Calculated properties

compound	case	theory	remark	result
AlN:O (P6₃mc) with [O] = 6.7×10²⁰ cm⁻³ (1.39% of N sites)	without spin-orbit coupling, periodic arrangement of neutral dopant atoms, undoped bulk r2SCAN cell dimensions	r2SCAN	the same calculation in HSE06 missed its lab check	Burstein–Moss shift of the undoped host at the same electron concentration in the rigid-band approximation 0.816 eV; Drude effective mass of the dopant-free host with as many conduction electrons, modelled with rigid bands 0.452 m_e; unscreened intraband plasma energy ħω_p of the dopant-free host with the Fermi level rigidly shifted to the same electron density 1.43 eV
gallium zinc oxide (amorphous, 5 Ga per 1 Zn)	O atom (bonded to 2 Ga and 1 Zn at 1.87 to 1.96 Å), pristine, quenched model 8	LAK on r²SCAN geometries	such values missed their lab check; a learned potential made the glass	nuclear quadrupole coupling constant C_Q of ¹⁷O 5.53 MHz
SiO₂ (amorphous, surface OH: 4.1 nm⁻²)	band of the Si-O stretch of OH bonded to Si (mixed with the bend of OH bonded to Si; motion of the slab's own bonds; the lower in wavenumber of 2 such; one mode per cell) at the reacting site after the step O-H* + O-Ru(EtCp)* → (O)2Ru* + EtCpH (earlier: Ru(EtCp)(dmpd) binds at O-H and loses dmpd as Hdmpd; dmpd = 2,4-dimethylpentadienyl), cell area 1.5 nm²	PBEsol	one small patch, and a learned potential made the glass; the product may have lower forms	avg. bond length (stretching bonds) 1.677 Å
HCO adsorbed on the (111) face of rhodium with an existing adlayer of 1.9 acac/nm²	1.57 nm² cell, acac: acetylacetonate	RPBE//rev-vdW-DF2	the same calculation in rev-vdW-DF2 missed its lab check on clean surfaces; an adsorbed state may be short-lived; the clean surface's cell may differ in width	shift in adsorption energy vs. the clean surface (positive if weaker) 0.23 eV